| formula | system | method | remark | intensity-weighted average harmonic wavenumber [cm-1] |
|---|---|---|---|---|
| amorphous SiO2 with 4.1 OH per nm² | band of the antisymmetric C-H stretch of CH3 bonded to N (the lower in wavenumber of 2 such; 2 modes per cell) at the reacting site before the step (O)2Hf(NEtMe)2* + H2O → (O)2Hf(NEtMe)(OH)* + HNEtMe (earlier: Hf(NEtMe)4 binds at O-H and loses NEtMe as HNEtMe, then the grafted group loses NEtMe as HNEtMe to another O-H), 1.5 nm² cell | rev-vdW-DF2 | such values missed their lab check in r2SCAN+rVV10; one small patch, and a learned potential made the glass | 2899 |